First-principles data

When As on N's site next to B on Ga's site in wurtzite GaN (space group P63mc) (in its lowest form at each charge) is calculated with r2SCAN (remark: not checked against measurements), the relaxation volume (charge +1, Fermi level at the valence band top) is 5.2 Å³, the relaxation volume (charge +1, Fermi level at the conduction band bottom) is 10.9 Å³, the slope of the formation energy with tensile biaxial strain in the (001) plane (charge +1, Fermi level at the valence band top) is -115 meV/%, the slope of the formation energy with tensile strain under uniaxial stress along [100] (charge +1, Fermi level at the valence band top, minimum over orientations) is -44 meV/% and the slope of the formation energy with tensile strain under uniaxial stress along [100] (charge +1, Fermi level at the valence band top, maximum over orientations) is -29 meV/%.
When the reaction O-H* + Ir(acac)3 → O-Ir(acac)2* + Hacac (first ligand exchange) on hydroxylated monoclinic-phase HfO2 (-111), OH site density 2.3 per nm² terminal plus 2.3 per nm² bridging (1.31 nm² slab cell) is calculated with ωB97M-V//r2SCAN+rVV10 (remark: r2SCAN+rVV10 missed its lab check on barriers), the overall barrier (largest rise from any state to a later one, desorption included) is 3.34 eV.
When Zr(NMe2)4 adsorbed on 4H-SiC(0001), with one OH on each top Si atom (coverage 1.02 per nm², reacted: ZrC8H26N4 (with H2 from the surface, on O)) is calculated with rev-vdW-DF2//r2SCAN+rVV10 (remark: not checked against measurements; an idealized termination; other products may be lower), the reactive adsorption energy from the gas (negative if exothermic) is -2.38 eV.
We ran r2SCAN+rVV10//rev-vdW-DF2 on the (011) surface plane of ZrSi2 (space group Cmcm) (outer planes as cut: Si2/Zr/Si/Si at depths of 0.0/0.5/0.7/1.1 Å, axes: 3.7 × 14.8 × 3.7 Å) (remark: not checked against measurements; the surface reconstructs far from this termination) and found that its surface energy (at mid-range chemical potentials) is 1.80 J/m².
When (0001)-oriented wurtzite Al0.67Sc0.33N between shorted (111)-oriented platinum electrodes (8 cation planes thick, ordered alloy with zigzag chains of the rarer cation, fcc Pt strained to fit the film, abrupt single-domain model, with 1/3 H added for each outermost cation at its top interface, polarized toward the top interface) is calculated with RPBE on r2SCAN+rVV10 geometries (remark: not checked against measurements), the shift of the top interface's electron barrier from the stoichiometric interface's is -0.07 eV.
When an O atom (in Cl3OW; bonded to W, and to Ir of the surface) of reacted WOCl4 (split into Cl3OW (on Ir) and Cl (on Ir)) on bare Ir(111) surface (surface coverage 0.98 nm⁻²) is calculated with r2SCAN ΔSCF on r2SCAN+rVV10 geometries (remark: its lab check passed, but had no case like this; other products may be lower), the core-level O 1s binding energy (from the Fermi level, calibrated to one measured line) is 530.27 eV.
When cyclo[C(C(CH3)2)CHCHC(CH2)CHCH] adsorbate on the (0001) surface of ruthenium is calculated with detailed balance with unit sticking on rev-vdW-DF2 (remark: this method missed its lab check on binding energies), the log10 of the desorption rate constant in s⁻¹ (200 °C) is -27.6, the log10 of the desorption rate constant in s⁻¹ (300 °C) is -19.2 and the log10 of the desorption rate constant in s⁻¹ (400 °C) is -13.4.
We ran rev-vdW-DF2 on CoH(PF3)4 on Al/Co-terminated CoAl(110) (remark: this method missed its lab check) and found that its adsorption energy (negative if bound) is -0.54 eV and its formation energy (against Co(s), HF(g), PH3(g) and H2(g)) is -8.23 eV.
We ran ωB97M-V//ωB97X-D3(BJ) on the gas-phase dissociation MoO2(OiPr)⁻ → MoO2⁻ + OiPr (remark: not checked against measurements) and found that its dissociation energy at 0 K is 4.32 eV.
When the initial uptake of MoOCl4 after the inhibitor pyridine (100 Pa; a full layer wherever it stays) on bare TiN(100) against amorphous Al2O3 terminated by 7.2 OH per nm² (precursor supplied at 10 Pa) is calculated with transition-state theory on r2SCAN+rVV10 (no better than guessing on published processes) (remark: this method missed its lab check on sticking probabilities; first steps on ideal surfaces, not a film's selectivity; one patch of a glass that a learned potential made; the slab has a lower form; this approach missed its lab check on selectivity; uptake on TiN(100) may be too high), the log10 of the uptake rate on TiN(100) over that on Al2O3 (250 °C) is 0.0 and the log10 of the uptake rate on TiN(100) over that on Al2O3 (400 °C) is 0.0.
When the Mg_In defect in ordered In0.125Al0.875N (space group Cm) (alloy with an ordered atomic arrangement) is calculated with r2SCAN with HSE06 band edges (remark: a further charge may be stable; this method missed its lab check), the highest stable charge is 0.00 e and the lowest stable charge is -1 e.
When the surface reaction C2(ad) → 2 C(ad) on the (Al,Rh)-terminated RhAl(110) slab is calculated with harmonic transition-state theory on r2SCAN+rVV10//rev-vdW-DF2 (remark: the same calculation in rev-vdW-DF2 missed its lab check on barriers; only an estimate, as no saddle converged), the log10 of the forward rate constant in s⁻¹ (200 °C) is -18.7, the log10 of the forward rate constant in s⁻¹ (300 °C) is -13.2, the log10 of the forward rate constant in s⁻¹ (400 °C) is -9.2 and the log10 of the backward rate constant in s⁻¹ (300 °C, per site at unit coverages) is 4.6.
When the process CF3OH(g) + e⁻ → CF2OH(g) + F⁺(g) + 2e⁻ (parent molecule: trifluoromethanol) is calculated with r2SCAN-D4//ωB97X-D3(BJ), the thermochemical threshold energy at 0 K is 22.83 eV.
We ran ωB97X-D3(BJ) on gaseous WOCl3⁺ (singlet, cation of: trichlorooxotungsten) and found that its W-O distance is 1.654 Å, its W-Cl distance (center to ligand) is 2.179 Å, its smallest Cl-W-Cl angle is 111 degrees, its largest Cl-W-Cl angle is 112 degrees and its Cl-W-O angle is 107 degrees.
We ran HSE06-D3(BJ)//r2SCAN+rVV10 on the etch step (*N)2SiF2 + CHF3(g) → (*N)SiF3 + *N(CHF2) (CHF3 breaking the Si-N back bond; once the site has reacted with 1 HF) on amorphous Si3N4 with 4.3 F and 4.3 NH per nm² (at the Si that starts bonded to F at 1.58, F at 1.58, N at 1.72 and N at 1.74 Å, whose 1.72 Å bond breaks, 1.16 nm² cell) (remark: r2SCAN+rVV10 missed its lab check on barriers; its edge-sharing tetrahedra may be unusually reactive; one patch of a glass that a learned potential made; one site of one small amorphous model; the surface is metastable, as it has a lower form) and found that its activation barrier (from the adsorbed state) is 3.31 eV, its transition-state energy (relative to the separated reactants) is 2.95 eV, its reverse barrier is 3.55 eV and its overall barrier (largest rise from any state to a later one) is 3.31 eV.
When an O atom (bonded to 1 Ga and 2 Zn; to 1 In, 1 Ga and 2 Zn without the defect; 3.22 Å from the defect) at interstitial H (charge -1; as a hydroxyl; nearest metals Ga at 2.3 Å, Zn at 2.5 Å, Zn at 2.6 Å, In at 3.0 Å and Zn at 3.1 Å) in amorphous InGaZnO4 (cooled at 3 K/ps) is calculated with r2SCAN (remark: such values missed their lab check; a learned potential made the glass; it may ionize in a larger cell; metals trap two of the electrons, and in HSE06 such forms are almost never as stable as charge +1), the quadrupole coupling C_Q of ¹⁷O is 4.33 MHz and the field-gradient asymmetry η is 0.86.
When Hf(OMe)4 adsorbed on Mo(110), with half a layer of O in threefold hollows (2×1) (not dissociated, surface concentration 0.89E14 cm-2) is calculated with vdW-DF2, the shortest bond from adsorbate Hf to surface O is 2.31 Å.
We ran ωB97X-D3(BJ) on gaseous PEt (name: ethylphosphorus) and found that its zero-point energy is 1.782 eV, its lowest harmonic wavenumber is 224 cm-1 and its highest harmonic wavenumber is 3139 cm-1.
When the reaction CoCl2* + SiCl3* → CoCl* + SiCl4* on Co/Si-terminated CoSi(100) is calculated with harmonic transition-state theory on RPBE//rev-vdW-DF2 (remark: a lower minimum than the products' lies just after the saddle), the log10 of the backward rate constant in s⁻¹ (300 °C, per site at unit coverages) is 12.1.
When a Ga atom (bonded to 4 O; 3.44 Å from the defect) at an O vacancy (charge 0; the missing O was bonded to 2 Ga and 2 Zn; nearest metals Ga at 1.4 Å, Ga at 1.6 Å, Zn at 2.1 Å, Zn at 2.6 Å and Ga at 3.4 Å) in non-crystalline Ga-Zn oxide of metal composition Ga:Zn = 2:1 is calculated with r2SCAN (remark: not checked against measurements; a learned potential made the glass; with the core hole its sign may differ), the initial-state Ga 1s binding-energy shift (relative to its element's mean in the defect-free film) is 0.12 eV and the initial-state Ga 1s binding-energy shift (relative to the same atom without the defect) is -0.13 eV.
We ran RPBE on diffusion of Ni along the Σ3 (111) symmetric tilt grain boundary with a [1-10] tilt axis in bcc W (remark: the same calculation in r2SCAN missed its lab check) and found that its segregation energy from its most stable site in bulk W (negative if bound) is -1.69 eV.
When WF6 + SiH3 → WF5 + SiH3F (abstraction, gas phase) is calculated with PBE0-D3(BJ)//ωB97X-D3(BJ) (remark: the same calculation in ωB97M-V missed its lab check on transition metals' reaction enthalpies; strong spin-orbit coupling is left out), the reaction enthalpy at 298 K is -114.4 kJ/mol.
We ran ωB97M-V/SMD//B3LYP-D4 on the aqueous cleavage of the Si-O bond of SiF2-O in the ring SiF2O(SiH2O)2 (a cluster model of strained SiO2) by water (helped by H3PO4) (3 further explicit waters, etchant at 1 mol/L, associative path) (remark: this method missed its lab check) and found that its Gibbs energy barrier at 25 °C (largest rise from the reactants or any minimum reached first) is 49.9 kJ/mol, its log10 of the Eyring rate per bond in s⁻¹ (25 °C, 1 mol/L of etchant) is 4.0 and its log10 of the second-order Eyring rate constant per bond in L mol⁻¹ s⁻¹ (25 °C, dilute limit) is 4.0.
When a N_O-H_i pair in C-type Y2O3 (ground-state structure at each charge state q) is calculated with HSE06 (remark: the pair may not be bound; not checked against measurements), the transition level above the valence band top at a hydrostatic volume change of -1.5% (0/-2) is 4.570 eV, the transition level above the valence band top at a hydrostatic volume change of +1.5% (0/-2) is 4.503 eV, the transition level above the valence band top at -2% biaxial strain in the (001) plane in the most favourable orientation (0/-2) is 4.579 eV, the transition level above the valence band top at +2% biaxial strain in the (001) plane in the most favourable orientation (0/-2) is 4.457 eV, the transition level above the valence band top at -1% strain under uniaxial stress along [110] in the most favourable orientation (0/-2) is 4.541 eV and the transition level above the valence band top at +1% strain under uniaxial stress along [110] in the most favourable orientation (0/-2) is 4.524 eV.